Simulation summary

When Pd5RhZr2 in Pbam is calculated with DFT-r2SCAN, the mean Bader charge on zirconium atoms is 1.79 e, the mean Bader charge on rhodium atoms is -0.69 e and the mean Bader charge on palladium atoms is -0.58 e.
When TiTlCsSe3 in C2/m is calculated with r2SCAN+rVV10, the electron band mass is 5.70 m_e.
When Pt3Pd2Rh2 in C2/m is calculated with DFT-r2SCAN, the net magnetization is 0.42 T and the P(EF) is -7 %.
When CoSbP in Pbca is calculated with DFT-r2SCAN, the mean Bader charge on cobalt atoms is -0.01 e, the mean Bader charge on antimony atoms is 0.38 e and the mean Bader charge on phosphorus atoms is -0.38 e.
We ran DFT-r2SCAN on AlZnV2 in P4/mmm (remark: elastically unstable) and found that its ρ is 5.65 g cm⁻³.
We ran DFT-r2SCAN on Ga2Au5La in Immm and found that its color coordinate L* is 83, its a* (CIELAB colour) is -1, its CIELAB b* (+ yellow, − blue) is 10 and its CIELAB chroma is 10.
We ran r2SCAN shifted to the HSE06 gap on YbSr2SbO6 in P2_1/c and found that its principal refractive index at 589 nm (axis inclined 24° to c) is 1.77, its index of refraction for b-polarized light (589 nm) is 1.77 and its real part of the refractive index at 589 nm with the electric field 11° off the a axis is 1.78.
We ran DFT-r2SCAN on GaNa2RbO3 in Cmcm and found that its mean Bader charge on rubidium atoms is 0.80 e, its mean Bader charge on sodium atoms is 0.86 e, its mean Bader charge on gallium atoms is 1.82 e and its mean Bader charge on oxygen atoms is -1.45 e.
When Ti4AgIn5 in P4/mmm is calculated with DFT-r2SCAN, the titanium 3d density of states at the Fermi energy per eV per titanium atom is 1.14, the silver 4d density of states at the Fermi energy per eV per silver atom is 0.028, the indium 5s density of states at the Fermi energy per eV per indium atom is 0.013 and the indium 5p density of states at the Fermi energy per eV per indium atom is 0.15.
When GaMn2S4 in Fd-3m is calculated with DFT-r2SCAN, the compression modulus is 84 GPa.
When Pd2S3 in Pmmn is calculated with GW (G0W0@HSE06), the calculated band gap Eg is 1.15 eV.
When La6GeSe4 in Cmcm is calculated with r2SCAN+rVV10, the 5d orbital population per La atom (occupied states) is 2.1, the band center ε_5d − EF of occupied La states is -2.58 eV, the 4f orbital population per La atom (occupied states) is 0.2, the band center ε_4f − EF of occupied La states is -2.10 eV, the 4s orbital population per Ge atom (occupied states) is 1.4 and the band center ε_4s − EF of occupied Ge states is -7.85 eV.